1. hydrogenated amorphous silicon carbon nitride (SiCN:H) with 39 at.% H (model composition Si36N22C28H54), reaction Si-CH3 + H2S → Si-SH + CH4 of one molecule with one Si-CH3 bond, scissile bond of 1.87 Å chosen to give a low-energy transition structure, attacked Si center bearing 1 N and 3 C, departing C bearing 3 H and 1 Si, angled 111°, 111° and 112° from that bond: PBE0-D3(BJ) on r2SCAN+rVV10 geometries (remark: not checked against measurements; the glass is a bond-switching model) energy of the molecule beside the bond before it reacts (relative to the free gas and the empty glass) -0.35 eV